Simulation summary

compound  space group  system  method  remark  result
clean, distorted cubic TaN(100) surface  -  C atom (bonded to 2 C and 2 Co) of intact adsorbed dicobalt hexacarbonyl tert-butylacetylene, adsorbed at an areal density of 0.65/nm²  r²SCAN on r²SCAN+rVV10 geometries  the thin slab distorts; the surface is metastable, as it has a lower form; a lower magnetic state wasn't used; partly dissociated, with a bond stretched by over 18%  Bader charge of C (ground state) -0.27 e; Bader charge of C (with the core hole, counting its charge) -1.21 e; adsorbate's gain of Bader electrons with the core hole (which overstates the charge transfer) 0.81
a-SiO2 functionalized with OH at 4.1 groups/nm²  -  C atom (in C4H10AlO; bonded to H, O and 2 C) of the adsorbed product of the step O-H* + AlMe2(OiPr) → O-AlMe(OiPr)* + CH4, adsorbed at an areal density of 0.69/nm²  r²SCAN on r²SCAN+rVV10 geometries  one small patch, and a learned potential made the glass; the surface is metastable, as it has a lower form; the product may have lower forms  Bader charge of C (ground state) 0.49 e; Bader charge of C (with the core hole, counting its charge) -0.59 e; adsorbate's gain of Bader electrons with the core hole (which overstates the charge transfer) 0.08
bare monoclinic HfO2(001)  -  C atom (bonded to 3 H and Si; one of 3 alike) of intact adsorbed SiMe3Cl, coverage 0.95 per nm²  r²SCAN on r²SCAN+rVV10 geometries  the surface is metastable, as it has a lower form; at best metastable, as a reacted form is lower; a bond of the surface opens  Bader charge of C (ground state) -0.79 e; Bader charge of C (with the core hole, counting its charge) -1.43 e; adsorbate's gain of Bader electrons with the core hole (which overstates the charge transfer) 0.09; range of the initial-state C 1s shifts over the like atoms (highest less lowest) 0.31 eV
adsorbate-free Rh(111)  -  C atom (bonded to H, 2 C and Co; one of 3 alike) of intact adsorbed CoCp2, adsorbed at an areal density of 1.01/nm²  r²SCAN on r²SCAN+rVV10 geometries  partly dissociated, with a bond stretched by over 18%; includes a rearrangement of the slab  Bader charge of C (ground state) -0.12 e; Bader charge of C (with the core hole, counting its charge) -1.27 e; adsorbate's gain of Bader electrons with the core hole (which overstates the charge transfer) 0.92; range of the initial-state C 1s shifts over the like atoms (highest less lowest) 0.20 eV
hydroxylated (-111) face of monoclinic-phase ZrO2 bearing 4.5 bridging OH groups per square nanometer  -  C atom (bonded to 2 O and C) of intact adsorbed EtCOOH, adsorbed at an areal density of 0.75/nm²  r²SCAN on r²SCAN+rVV10 geometries  at best metastable, as a reacted form is lower; a bond of the surface opens  Bader charge of C (ground state) 1.64 e
β-Si3N4(0001) with 6.0 OH and 6.0 NH per nm²  -  C atom (in C12H33N4Zr; bonded to 2 H, N and C; C-N 1.49 Å, C-C 1.51 Å) of reacted Zr(NEtMe)4 (turned into C12H33N4Zr (with H from the slab, on O)), coverage 0.67 per nm²  r²SCAN on r²SCAN+rVV10 geometries  the surface is metastable, as it has a lower form; other products may be lower  Bader charge of C (ground state) 0.30 e; Bader charge of C (with the core hole, counting its charge) -0.78 e; adsorbate's gain of Bader electrons with the core hole (which overstates the charge transfer) 0.07
Si(100)-(2×1), with one OH and one H on each dimer, and every OH on the same side of the row  -  C atom (in a molecule with no bond to the surface; bonded to 2 N) of intact adsorbed 1,3-dimethylimidazol-2-ylidene, coverage 0.85 per nm²  r²SCAN on r²SCAN+rVV10 geometries  the surface is metastable, as it has a lower form; at best metastable, as a reacted form is lower  Bader charge of C (ground state) 0.79 e
clean (100)-oriented TiN surface  -  C atom (bonded to O and Ru, and to Ti of the surface; one of 2 alike) of intact adsorbed RuCpEt(CO)2, adsorbed at an areal density of 0.86/nm²  r²SCAN on r²SCAN+rVV10 geometries  -  Bader charge of C (ground state) 0.52 e; Bader charge of C (with the core hole, counting its charge) -0.16 e; adsorbate's gain of Bader electrons with the core hole (which overstates the charge transfer) 0.97; range of the initial-state C 1s shifts over the like atoms (highest less lowest) 0.10 eV
Ir(111), with a quarter layer of O in fcc hollows (2×2)  -  C atom (bonded to 3 H and C; C-C 1.53 Å) of intact adsorbed tBuNH2, coverage 0.98 per nm²  r²SCAN on r²SCAN+rVV10 geometries  -  Bader charge of C (ground state) -0.01 e
4H-SiC  P63mc  Sc on Si's site next to interstitial O, 4H polytype, charge -3, on the Si site with 4 C at 1.88 to 1.89 Å  r2SCAN  -  Bader charge of C (mean over 3 atoms 2.1 Å from the defect's centre) -2.64 e; Bader charge of Si (mean over 3 atoms 2.3 Å from the defect's centre) 2.81 e; Bader charge of C (one atom 2.9 Å from the defect's centre) -2.70 e; Bader charge of C (mean over 2 atoms 3.0 Å from the defect's centre) -2.71 e; Bader charge of C (one atom 3.1 Å from the defect's centre) -2.70 e; Bader charge of Si (mean over 2 atoms 3.3 Å from the defect's centre) 2.74 e
AlN(10-10) with 1 ML of NH2 on Al and 1 ML of H on N (1 ML = one per top-layer atom of that element)  -  C atom (in C6H18N3Sn; bonded to 3 H and N; one of 6 alike) of the adsorbed product of the step N-H* + Sn(NMe2)4 → N-Sn(NMe2)3* + HNMe2, adsorbed at an areal density of 1.08/nm²  r²SCAN on r²SCAN+rVV10 geometries  the product may have lower forms  Bader charge of C (ground state) 0.33 e; Bader charge of C (with the core hole, counting its charge) -0.78 e; adsorbate's gain of Bader electrons with the core hole (which overstates the charge transfer) 0.15; range of the initial-state C 1s shifts over the like atoms (highest less lowest) 0.51 eV
bare amorphous InGaZnO4  -  C atom (in C2H6N; bonded to 3 H and N; C-N 1.45 Å; one of 2 alike) of the adsorbed product of the step Hf(NMe2)3* → Hf(NMe2)2* + NMe2* (earlier: Hf(NMe2)4 dissociates at its bond to NMe2), coverage 0.86 per nm²  r²SCAN on r²SCAN+rVV10 geometries  one small patch, and a learned potential made the glass; the product may have lower forms  Bader charge of C (ground state) 0.31 e; Bader charge of C (with the core hole, counting its charge) -0.77 e; adsorbate's gain of Bader electrons with the core hole (which overstates the charge transfer) 0.18; range of the initial-state C 1s shifts over the like atoms (highest less lowest) 0.14 eV
clean NiSi(010) surface (indexed in Pnma with b as the shortest axis)  -  C atom (bonded to H and 2 C, and to Si of the surface; one of 2 alike) of intact adsorbed CpH, adsorbed at an areal density of 0.89/nm²  r²SCAN on r²SCAN+rVV10 geometries  the thin slab distorts; the surface is metastable, as it has a lower form  Bader charge of C (ground state) -0.66 e; Bader charge of C (with the core hole, counting its charge) -1.32 e; adsorbate's gain of Bader electrons with the core hole (which overstates the charge transfer) 0.54; range of the initial-state C 1s shifts over the like atoms (highest less lowest) 0.15 eV
clean (110)-oriented GaAs surface  -  C atom (bonded to 3 H and Al; one of 2 alike) of intact adsorbed AlMe3, adsorbed at an areal density of 0.74/nm²  r²SCAN on r²SCAN+rVV10 geometries  -  Bader charge of C (ground state) -0.72 e; Bader charge of C (with the core hole, counting its charge) -1.37 e; adsorbate's gain of Bader electrons with the core hole (which overstates the charge transfer) 0.20; range of the initial-state C 1s shifts over the like atoms (highest less lowest) 0.11 eV
Ag  Fm-3m  interstitial C, energetically preferred site, C with 6 neighboring Ag  r2SCAN  -  Bader charge of C -0.69 e; Bader volume of C 9.2 Å³
GaN(10-10) with 1 ML of NH2 on Ga and 1 ML of H on N (1 ML = one per top-layer atom of that element)  -  C atom (in CH5GaN; bonded to 3 H and Ga) of the adsorbed product of the step N-GaMe2* + NH3 → N-GaMe(NH2)* + CH4 (earlier: GaMe3 binds at N-H and loses Me as CH4), adsorbed at an areal density of 1.01/nm²  r²SCAN on r²SCAN+rVV10 geometries  the product may have lower forms  Bader charge of C (ground state) -0.39 e; Bader charge of C (with the core hole, counting its charge) -1.20 e; adsorbate's gain of Bader electrons with the core hole (which overstates the charge transfer) 0.21
bare β-Ga2O3 (010) surface  -  C atom (bonded to H, N and C; one of 2 alike) of intact adsorbed pyridine, adsorbed at an areal density of 0.73/nm²  r²SCAN on r²SCAN+rVV10 geometries  the surface is metastable, as it has a lower form  Bader charge of C (ground state) 0.28 e; Bader charge of C (with the core hole, counting its charge) -0.78 e; adsorbate's gain of Bader electrons with the core hole (which overstates the charge transfer) 0.20; range of the initial-state C 1s shifts over the like atoms (highest less lowest) 0.18 eV
VSi2  P6_222  diffusion of interstitial C, highest-energy TS for 3D migration, C coordination: 2 Si + 2 V  r2SCAN  -  Bader charge of C -2.03 e; Bader volume of C 11.2 Å³
adsorbate-free Co(0001)  -  C atom (in C2H5Zn; bonded to 2 H, C and Zn) of the adsorbed product of the step ZnEt2 → ZnEt* + Et*, adsorbed at an areal density of 1.19/nm²  r²SCAN on r²SCAN+rVV10 geometries  the product may have lower forms; the hole is probably overscreened in this small cell  Bader charge of C (with the core hole, counting its charge) -1.10 e; adsorbate's gain of Bader electrons with the core hole (which overstates the charge transfer) 0.73
hydroxylated hexagonal La2O3(0001) surface at a coverage of 10.0 OH nm⁻²  -  C atom (in C2H6AlO; bonded to 3 H and C) of the adsorbed product of the step O-AlEt2* + H2O → O-AlEt(OH)* + C2H6 (earlier: AlEt3 monomer binds at O-H and loses Et as C2H6), adsorbed at an areal density of 0.83/nm²  r²SCAN on r²SCAN+rVV10 geometries  one of several forms of this termination; the surface is metastable, as it has a lower form; the product may have lower forms  Bader charge of C (ground state) 0.02 e
TiO2(001) (anatase, hydroxylated, terminal OH at 4.7 nm⁻²)  -  C atom (in C7H18NSi, which has no bond to the surface; bonded to 2 H and 2 C; one of 2 alike) of reacted trimethyl(pyrrolidino)silane (turned into C7H18NSi (with H from the slab, with no bond to the surface)), adsorbed at an areal density of 0.78/nm²  r²SCAN on r²SCAN+rVV10 geometries  the real surface's full reconstruction is left out; other products may be lower  Bader charge of C (ground state) 0.00 e; Bader charge of C (with the core hole, counting its charge) -1.10 e; adsorbate's gain of Bader electrons with the core hole (which overstates the charge transfer) 0.07; range of the initial-state C 1s shifts over the like atoms (highest less lowest) 0.26 eV
hydroxylated α-Al2O3(0001) slab carrying 15.3 bridging OH groups per square nanometer of surface  -  C atom (in C4H10AlO2; bonded to 3 H and O) of the adsorbed product of the step O-AlMe(OiPr)* + H2O2 → O-Al(OMe)(OiPr)* + H2O (earlier: AlMe2(OiPr) monomer binds at O-H and loses Me as CH4), adsorbed at an areal density of 0.73/nm²  r²SCAN on r²SCAN+rVV10 geometries  the product may have lower forms  Bader charge of C (ground state) 0.65 e; Bader charge of C (with the core hole, counting its charge) -0.51 e; adsorbate's gain of Bader electrons with the core hole (which overstates the charge transfer) 0.08
hydroxylated wurtzite ZnO(0001) surface with 5.6 OH per nm² in bridge sites  -  C atom (in CH3In; bonded to 3 H and In) of the adsorbed product of the step O-H* + O-InMe2* → (O)2InMe* + CH4 (earlier: InMe3 binds at O-H and loses Me as CH4), adsorbed at an areal density of 0.92/nm²  r²SCAN on r²SCAN+rVV10 geometries  the slab has an unscreened polarization field; the product may have lower forms  Bader charge of C (ground state) -0.35 e; Bader charge of C (with the core hole, counting its charge) -1.20 e; adsorbate's gain of Bader electrons with the core hole (which overstates the charge transfer) 0.32
bare Pt(111)  -  C atom (in C6H14NSi; bonded to H, N and 2 C; one of 2 alike) of reacted SiH3(NiPr2) (split into C6H14NSi (on Pt) and 3 × H (on Pt)), coverage 0.94 per nm²  r²SCAN on r²SCAN+rVV10 geometries  other products may be lower; a charge-transfer final state, so the main line may lie higher  Bader charge of C (with the core hole, counting its charge) -0.72 e; adsorbate's gain of Bader electrons with the core hole (which overstates the charge transfer) 0.46